clean Pt(111) surface, surface Pt atom (bonded to H and 9 Pt, and to B of the adsorbate; 0.1 Å above the adsorbate-free surface's top heavy atom; one of 2 alike) beside reacted B2H6 (split into B2H3 (on Pt) and 3 × H (on Pt)), at a coverage of 0.94/nm² by r2SCAN+rVV10 (remark: other products may be lower) → bond length Pt-H 1.86 Å, shortest bond length Pt-Pt 2.77 Å, longest bond length Pt-Pt 2.88 Å, bond length Pt-B (to the adsorbate) 2.09 Å